{"formula": "Ni15RhAl4", "sg": "P4/mmm", "xc": "r2SCAN meta-GGA", "per-atom electron population of the occupied Ni(3d) states": 8.8, "band center ε_3d − EF of occupied Ni states [eV]": -2.15, "per-atom electron population of the occupied Rh(4d) states": 8.4, "band center ε_4d − EF of occupied Rh states [eV]": -3.31, "per-atom electron population of the occupied Al(3p) states": 2.4, "band center ε_3p − EF of occupied Al states [eV]": -4.37}
{"formula": "orthorhombic Ni4Pd5", "sg": "Immm, No. 71", "xc": "r2SCAN meta-GGA", "per-atom electron population of the occupied Ni(3d) states": 8.7, "band center ε_3d − EF of occupied Ni states [eV]": -2.21, "per-atom electron population of the occupied Pd(4d) states": 9.3, "band center ε_4d − EF of occupied Pd states [eV]": -3.08}
{"formula": "tetragonal BaScZn2", "sg": "P4/mmm, No. 123", "xc": "r2SCAN meta-GGA", "per-atom electron population of the occupied Ba(5p) states": 6.0, "band center ε_5p − EF of occupied Ba states [eV]": -14.09, "per-atom electron population of the occupied Sc(3d) states": 2.2, "band center ε_3d − EF of occupied Sc states [eV]": -1.37, "per-atom electron population of the occupied Zn(3d) states": 10, "band center ε_3d − EF of occupied Zn states [eV]": -7.17}
{"formula": "cubic Sc2PtZn", "sg": "Fm-3m, No. 225", "xc": "r2SCAN meta-GGA", "per-atom electron population of the occupied Sc(3d) states": 2.0, "band center ε_3d − EF of occupied Sc states [eV]": -2.29, "per-atom electron population of the occupied Pt(5d) states": 9.0, "band center ε_5d − EF of occupied Pt states [eV]": -3.82, "per-atom electron population of the occupied Zn(3d) states": 9.9, "band center ε_3d − EF of occupied Zn states [eV]": -7.51}
{"formula": "monoclinic Ba2Ir2ZnSn3", "sg": "Cm, No. 8", "xc": "r2SCAN meta-GGA", "per-atom electron population of the occupied Ba(5p) states": 6.0, "band center ε_5p − EF of occupied Ba states [eV]": -13.91, "per-atom electron population of the occupied Ir(5d) states": 8.4, "band center ε_5d − EF of occupied Ir states [eV]": -2.36, "per-atom electron population of the occupied Zn(3d) states": 10, "band center ε_3d − EF of occupied Zn states [eV]": -7.26}
{"formula": "monoclinic Cs2RbK3I6", "sg": "C2/m, No. 12", "xc": "r2SCAN+rVV10", "per-atom electron population of the occupied I(5p) states": 5.7, "VBM-referenced center of mass of the occupied I 5p partial DOS [eV]": -0.48}
{"formula": "KCaCu2Cl6", "sg": "P-1", "xc": "r2SCAN+U+rVV10", "per-atom electron population of the occupied K(3p) states": 6.0, "band center ε_3p − EF of occupied K states [eV]": -12.37, "per-atom electron population of the occupied Cu(3d) states": 9.6, "band center ε_3d − EF of occupied Cu states [eV]": -2.79, "per-atom electron population of the occupied Cl(3p) states": 5.7, "band center ε_3p − EF of occupied Cl states [eV]": -2.77}
{"formula": "hexagonal La2ZnAl3", "sg": "P6_3/mmc, No. 194", "xc": "r2SCAN meta-GGA", "per-atom electron population of the occupied Al(3p) states": 2.2, "band center ε_3p − EF of occupied Al states [eV]": -2.66}